According to r2SCAN shifted to the HSE06 gap, TlMgGaO4 [R3m, #160] has a long-wavelength refractive index of 2.02, an optical permittivity ε_opt of 4.06, an optical constant n at 589 nm of 2.10, a long-wavelength refractive-index anisotropy of 0.046, a birefringence at 589 nm of 0.041 and a direct optical absorption onset E_onset at 1 μm⁻¹ of 2.89 eV.
At the r2SCAN level, Y6CuS4 [Cmcm, #63] shows a NN Y–S separation of 2.72 Å and a NN Y–Cu separation of 2.89 Å.